Calculated properties

Formula	Symmetry	Functional	u<sub>rms</sub>(N) along a at 298 K [angstrom]	Root mean square displacement (RMSD) of N along the crystallographic b axis at 298 K [angstrom]	rms displacement of N along c at 298 K [angstrom]	u<sub>rms</sub>(H) along a at 298 K [angstrom]	Root mean square displacement (RMSD) of H along the crystallographic b axis at 298 K [angstrom]	rms displacement of H along c at 298 K [angstrom]
CH<sub>4</sub>LiN<sub>3</sub> (lithium guanidinate)	P2<sub>1</sub>/c	r2SCAN+rVV10	0.128	0.130	0.107	0.176	0.184	0.154